Simulation summary

1. CaScSe2 (P4/nmm): r2SCAN meta-GGA ⟨V_Bader⟩(Ca) 13.1 Å³, ⟨V_Bader⟩(Sc) 12.4 Å³, ⟨V_Bader⟩(Se) 33.2 Å³
2. tetragonal Nb2AuSn (I4/mmm): r2SCAN meta-GGA EFG Vzz (Nb) 5.75 ×10²¹ V/m², asymmetry parameter of the electric field gradient at Nb 0.00, abs(CQ) for Nb 44.5 MHz, max. NQR freq. (Nb) 7.42 MHz, EFG Vzz (Sn) -17.6 ×10²¹ V/m², asymmetry parameter of the electric field gradient at Sn 0.00